formula, space group, system, functional, remark, result
amorphous Ga-Zn oxide (Ga:Zn = 5:1), -, "Ga atom (bonded to 5 O; 3.20 Å from the defect) at interstitial H (charge -1; as a hydroxyl; nearest metals Ga at 2.4 Å, Ga at 2.6 Å, Zn at 2.7 Å, Ga at 3.0 Å and Ga at 3.2 Å)", LAK on r2SCAN geometries, such values missed their lab check; a learned potential made the glass; metals trap two of the electrons; includes a lasting rearrangement of the glass, ⁷¹Ga quadrupole coupling C_Q (eQV_zz/h) 6.2 MHz
NiAl, Pm-3m, "Co substituting for Al at the (112) antiphase boundary, rigid-body shift (1/2)[11-1]", PBEsol on r2SCAN geometries, not checked against measurements, segregation energy at the site closest to the fault plane (negative = bound) -0.597 eV
(110) face of In0.5Ga0.5As with no preadsorbed species, -, "etch step ClF3(g) → ClF (near the surface, with no covalent bond to it) + F (on 1 As) + F (on 1 In) (ClF3 breaking its Cl-F bond), supercell cross-section 1.46 nm²", HSE06-D3(BJ)//r2SCAN+rVV10, not checked against measurements; a lower product lies off this path; the alloy is an ordered stand-in, reaction energy from separated reactants to product -4.30 eV
an As vacancy near the interface of HfO2 on GaAs(110), -, "7.1 Å into the GaAs from interface 1, the upper (110) face of GaAs against HfO2, at a site bonded to 4 Ga", HSE06, one site in one model; a metastable level; this method missed its lab check, "E_t − E_v (+3/+2), GaAs 0.08 eV; CTL (+3/+2) depth below the GaAs CBM 1.17 eV; (+3/+2) charge transition level above the a-HfO2 VBM 3.48 eV; E_CBM(a-HfO2) − ε(+3/+2) 2.08 eV; E_t − E_v (+1/0), GaAs 0.74 eV; CTL (+1/0) depth below the GaAs CBM 0.51 eV"
amorphous indium zinc oxide with an atomic In:Zn ratio of 1:5, -, "Zn atom (with a share of the trapped electrons; neighbours O at 1.96 and 2.02 Å; H at 1.76 Å; nearest metal Zn at 2.51 Å; 1.71 Å from the defect) at an O vacancy with one H 2.7 Å away (charge -1; as H on metal; the missing O was bonded to 4 Zn; the metals nearest to the vacant site are Zn at 1.6 Å, Zn at 1.7 Å, Zn at 1.7 Å, Zn at 2.8 Å and Zn at 3.1 Å)", HSE06 on r2SCAN geometries, "such values missed their lab check; a learned potential made the glass; metals trap two of the electrons, and in HSE06 such forms are almost never as stable as charge +1", ⁶⁷Zn quadrupole coupling constant (C_Q) 11.1 MHz; electric-field-gradient (EFG) asymmetry η 0.77
HfO2, Pca21, "La on Hf's site next to interstitial H, charge -1, spin 1/2, about C1 symmetry, nucleus: La with 8 O at 2.26 to 3.02 Å and 1 H at 2.34 Å, part of the defect, 2.34 Å from the atom with the most spin", r2SCAN on HSE06 geometries, this charge is never the stable one; the electron may be partly the host's own, Voronoi spin population of the atom 0.007 electrons
first intermediate in Ge–O bond rupture by aqueous HF2⁻ attack on a Ge(OH)3–OGe(OH)3 cluster representing GeO2, -, "1 further explicit water, etchant at 1 mol/L, associative path; at this point: adduct", ωB97M-V/SMD//B3LYP-D4, -, Wiberg bond index (WBI) for the Ge-O bond to the departing group 0.52; central Ge atomic charge (IAO) 1.77 e; IAO partial charge of the leaving oxygen atom -0.92 e; bond order (Wiberg) of the new Ge–F linkage 0.48
bixbyite In2O3, -, "N-on-O substitution next to a Zn-on-In substitution, charge +3, spin 1/2, on the In site with 6 O at a mean 2.19 Å, about C1 symmetry, nucleus: In with 6 O at 2.11 to 2.36 Å, 3.43 Å from the atom with the most spin", r2SCAN on HSE06 geometries, the isotropic part lacks core polarization, "A_iso(¹¹⁵In) 43.8 MHz; axial component of the ¹¹⁵In hyperfine tensor, (A∥ − a_iso)/2 3.98 MHz"
amorphous SiO2 capacitor with Ru(0001) electrodes and 1.1 excess O atoms per nm², -, "Si on Ru's site (in the electrode's outer plane; nearest its centre are Si at 0.0 Å, Ru at 2.5 Å and Ru at 2.5 Å) in a stack", PBEsol on r2SCAN geometries, atoms' shifts narrowly missed their lab check; one small model of the interface, "initial-state Ru 3d core-level shift (CLS) in binding energy due to the defect for a single atom at 2.5 Å from its centre (lower in value of 2 inequivalent sites there) -0.25 eV; initial-state Ru 3d BE shift due to the defect for the atom with the higher of 2 distinct values 2.5 Å from its center -0.16 eV; defect-induced initial-state Ru 3d binding-energy shift for one atom 2.6 Å from the defect center (3rd highest value among 3 site types at that distance) -0.21 eV; defect-induced Ru 3d core-level binding energy shift (initial-state approximation, single atom at 2.6 Å from the defect centre, 2nd highest in value of 3 groups there) -0.10 eV; initial-state contribution to the defect-induced Ru 3d binding-energy shift ΔE_B of an individual atom 2.6 Å from the defect center (algebraically largest of 3 distinct shifts at that distance) -0.04 eV; change in initial-state Ru 3d binding energy caused by the defect at one atom 2.7 Å from its centre -0.04 eV"
theta-Al2O3, -, "Si-on-Al substitution next to a Si-on-Al substitution, charge +1, spin 1/2, on the Al site with 4 O at a mean 1.77 Å and the Al site with 4 O at a mean 1.77 Å, about Cs symmetry, nucleus: Al with 6 O at 1.86 to 2.00 Å, 3.31 Å from the atom with the most spin", r2SCAN on HSE06 geometries, this charge is never the stable one, ²⁷Al quadrupolar coupling constant 3.34 MHz; Voronoi spin population of the atom 0.019 electrons
amorphous InGaZnO4, -, "Zn atom (neighbours O at 1.90, 1.92 and 2.01 Å; nearest metal In at 2.95 Å; 1.65 Å from the defect) with the most spin in its sphere at an O vacancy with one H 3.5 Å away (charge 0; as H on metal; the missing O was bonded to 1 In, 1 Ga and 2 Zn; the metals nearest to the vacant site are Zn at 1.6 Å, Ga at 2.1 Å, Zn at 2.2 Å, Zn at 2.2 Å and Zn at 3.6 Å)", r²SCAN, not checked against measurements; a learned potential made the glass; the isotropic part lacks core polarization; this form is never the stable one in HSE06, isotropic value of the ⁶⁷Zn hyperfine A tensor 130 MHz; smallest-magnitude principal component of the zinc-67 hyperfine interaction 120 MHz; ⁶⁷Zn hyperfine principal value (intermediate in magnitude) 124 MHz; principal value of A(⁶⁷Zn) with the largest magnitude 145 MHz
gaseous Ir(SiHCl2)Cl2, -, -, PBE0-D3(BJ)//ωB97X-D3(BJ), "the singlet is spin-contaminated, so the true gap may be twice this; strong spin-orbit coupling is left out", relative energy of the singlet (triplet taken as zero) 18.8 kJ mol⁻¹
β-Si3N4(0001) terminated with 6.0 NH2 and 6.0 NH groups per nm², -, "reaction N-H* + Ta(OEt)5 → N-Ta(OEt)4* + EtOH (first ligand exchange), slab area 1.50 nm² per cell", HSE06-D3(BJ)//r2SCAN+rVV10, r2SCAN+rVV10 missed its lab check on barriers, reaction barrier with respect to the adsorbed initial state 0.84 eV; saddle-point energy relative to the reactant asymptote -0.65 eV; back-reaction barrier from the surface-bound products 0.20 eV; effective barrier with desorption included (largest climb from any state to a later one along the reaction path) 1.05 eV
zinc-blende InP, -, "Si-on-In substitution next to the In vacancy, C1 geometry, q = -1", PBEsol at r2SCAN's lattice, -, "Si–P separation averaged over 4 neighbours of the defect's silicon atom (64-site supercell, single-k-point sampling) 2.320 Å"
amorphous In-Ga-Zn-O (In:Ga:Zn = 3:2:1), -, "O atom (bonded to 2 In, 1 Ga and 1 Zn; 3.75 Å from the defect) at interstitial H (charge -1; as a hydroxyl; nearest metals In at 2.5 Å, In at 2.6 Å, Ga at 2.6 Å, In at 2.6 Å and In at 2.8 Å)", r²SCAN, "not checked against measurements; a learned potential made the glass; it may ionize in a larger cell; metals trap two of the electrons, and in HSE06 such forms are almost never as stable as charge +1; without the cell's charged background, about 0.2 eV higher per unit of positive charge; with the core hole its sign may differ", initial-state chemical shift of the O 1s binding energy from its mean in the defect-free film 0.65 eV; initial-state O 1s core-level binding energy shift relative to the same atom in the defect-free structure -0.03 eV
(2×1) Si(100) with one hydrogen atom chemisorbed on each atom of the surface dimers, -, "etch step (*Si)2(*SiH)Si• + C2F6(g) → (*Si)2(*SiH)SiF + CF3(CF2)(g) (the dangling bond taking F from C2F6), supercell cross-section 1.18 nm²", r2SCAN+rVV10, -, "change in outward dipole moment per cell from the initial surface to the transition state 0.10 e Å; Hirshfeld (stockholder) charge of the reacting silicon atom in the activated complex 0.08 e; Hirshfeld (stockholder) charge of the reacting fluorine atom in the activated complex -0.16 e; Hirshfeld (stockholder) charge of the reacting carbon atom in the activated complex 0.23 e; change in supercell dipole along the outward surface normal, from the pre-reaction surface to the post-reaction surface free of gaseous products -0.12 e Å"
amorphous indium gallium oxide with an atomic In:Ga ratio of 2:1, -, "O atom (bonded to 3 In and 1 Ga at 1.93 to 2.28 Å), no defects, quench #7", r2SCAN with semicore states, such values missed their lab check; a learned potential made the glass, NQCC C_Q for ¹⁷O 3.18 MHz
PtAl2, Fm-3m, Sn-on-Al substitution, PBEsol on r2SCAN geometries, not checked against measurements, dissolution energy of Sn with elemental bulk Sn and Al as reference states 0.71 eV
"GaSb:Y (F-43m, N_Y = 5.5×10²⁰ cm⁻³, 3.12% of Ga sites)", -, "periodic array of neutral dopants, undoped r2SCAN+rVV10 lattice, site symmetry 3m, no SOC", LAK on r2SCAN geometries, "not checked against measurements; another form is close in energy, and other methods may prefer it", valence band edge shift due to doping (lowest split component) 0.053 eV; spectral weight carried by the lowest component of the split valence band maximum 47 %; shift of the second-lowest VBM sublevel (doped − undoped) 0.129 eV; spectral weight in the next-to-lowest level arising from valence band edge splitting 41 %
hydroxylated anatase TiO2 (001) facet with 4.7 singly coordinated OH groups per nm², -, "surface Ti atom (bonded to 5 O, and to O of the adsorbate; 1.5 Å below the adsorbate-free surface's top heavy atom) beside the adsorbed product of the step O-H* + Ti(OMe)4 → O-Ti(OMe)3* + MeOH, areal coverage of 0.78 per square nanometer", HSE06 ΔSCF on r2SCAN+rVV10 geometries, "its lab check passed, but had no case like this; the real surface's full reconstruction is left out; its calibration, in a metal, may not carry over; the product may have lower forms; less sure for a transition metal in a compound", "Ti 2p3/2 binding energy (referenced to the vacuum level of the adsorbate-free surface, calibrated to one measured line) 463.72 eV"
zinc-blende ZnTe, -, "Ca-on-Zn substitution, chemical potentials referenced to the elemental phases", rev-vdW-DF2 with HSE06 band edges, not checked against measurements, defect formation enthalpy with the Fermi energy at midgap -1.07 eV; most stable charge state with the Fermi level at midgap 0.00 e
transition state for gas-phase ligand exchange between In(C2H5)F2 and Zn(C2H5)2 to give In(C2H5)2F and Zn(C2H5)F, -, via the spin-singlet route, ωB97X-D3(BJ), -, forming Zn–F bond length 2.41 Å; BO_Mayer(Zn–F) of the forming bond 0.12
the reaction AlCl3* → AlCl2* + Cl* on Al/Rh-terminated RhAl(110) precovered with 5.9 Cl per nm², -, 1.01 nm² cell, rev-vdW-DF2, "this method missed its lab check on clean surfaces' barriers; the saddle has no imaginary mode on a rigid slab; the layer rearranges into a higher form than its reference, and a lower one may exist; any barrier to entering the layer is left out", "apparent activation barrier, referenced to the gas-phase reactant -0.60 eV"
fluorite CaF2, -, Pd interstitial, G0W0@r2SCAN + r2SCAN relaxation energies, a lower state may be missing; less sure for a partly filled d or f shell; the host's gap may be too narrow; not converged with the cell's size; not checked against measurements, (+1/0) defect level above the top of the valence band 6.91 eV; (0/−2) defect level above the top of the valence band 9.21 eV
wurtzite CdSe, P63mc, Pd on Cd's site, HSE06, -, "nearest-neighbour Pd–Se distance, charge state +1 2.50 Å; off-center distance of the Pd dopant, charge state +1 0.03 Å; nearest-neighbour Pd–Se distance, charge state 0 2.52 Å; off-center distance of the Pd dopant, charge state 0 0.12 Å; nearest-neighbour Pd–Se distance, charge state -1 2.50 Å; off-center distance of the Pd dopant, charge state -1 0.31 Å"
"SiH2CH3* on NiSi(010) (Ni/Si termination, cell with b < a < c)", -, -, rev-vdW-DF2, "a bond is so stretched that an adsorbate may be little more than its pieces; some starts fell apart, so it may be short-lived", Si–H bond distance in the adsorbate 1.71 Å
"Ru(0001), with a quarter layer of O in hcp hollows (2×2)", -, "C atom (bonded to 3 H and N; C-N 1.47 Å; one of 3 alike) of intact adsorbed Hf(NEtMe)4, coverage 0.57 per nm²", r2SCAN ΔSCF on r2SCAN+rVV10 geometries, "its lab check passed, but had no case like this", "C 1s binding energy (referenced to the Fermi level, calibrated to one measured line) 285.13 eV"
bilayer of MoSSe (S-Mo-Se from the bottom) on MoSSe (Se-Mo-S from the bottom) with its upper layer shifted 5/12 of the cell's long diagonal from AbA AbA stacking, -, "at -4% biaxial strain, sites lettered from the bottom, anions in capitals, AbA BcB is at 1/3", r2SCAN+rVV10, not checked against measurements, relative energy with respect to AbA BcB stacking 7.72 meV per unit cell; interlayer distance between facing atomic planes 3.180 Å; potential step (top vacuum minus bottom vacuum) -35.4 mV
additional Cl atom in a-Mo2C, -, "in one cell, at the most stable site, with nearby atoms Mo 2.34, Mo 2.41, Mo 2.44, Mo 2.54, Mo 2.70, Mo 2.95, Mo 2.99 Å away", r²SCAN, "a most stable site has a host atom moved to another place, and a lower one may have been missed; a learned potential made the glass", AIM charge of Cl -0.79 e; approximate partial volume of Cl 15.0 Å^3; maximum atomic displacement in the host (occurring for C) 2.90 Å
amorphous indium gallium oxide with an atomic In:Ga ratio of 1:5, -, "O atom (bonded to 3 Ga; 3.73 Å from the defect) at an O vacancy (charge +2; the missing O was bonded to 3 Ga; nearest metals Ga at 2.0 Å, Ga at 2.0 Å, Ga at 2.3 Å, Ga at 2.8 Å and Ga at 3.0 Å)", r²SCAN, such values missed their lab check; a learned potential made the glass, NQCC C_Q for ¹⁷O 3.76 MHz; electric-field-gradient (EFG) asymmetry η 0.68
amorphous In-Ga-Zn oxide (In:Ga:Zn = 2:1:3), -, "O atom (bonded to 2 In, 1 Ga and 1 Zn; 2.77 Å from the defect) at an O vacancy (charge 0; the missing O was bonded to 2 In and 1 Zn; nearest metals Zn at 1.3 Å, In at 2.1 Å, In at 2.2 Å, Ga at 2.9 Å and Ga at 3.0 Å)", r²SCAN, "such values missed their lab check; a learned potential made the glass; the sign means little, as η is near 1", NQCC C_Q for ¹⁷O 3.35 MHz; electric-field-gradient (EFG) asymmetry η 0.93
bare hexagonal La2O3(0001), -, "surface O atom (bonded to 3 La, and to Si of the adsorbate; 0.5 Å above the adsorbate-free surface's top heavy atom) beside reacted SiHMe3 (split into C3H9Si (on O) and H (on La)), coverage 0.83 per nm²", HSE06 ΔSCF on r2SCAN+rVV10 geometries, "its lab check passed, but had no case like this; the substrate's O line converged slowly; other products may be lower; a little less sure, as it converged slowly", O 1s chemical shift referenced to the substrate's own O 1s line 2.02 eV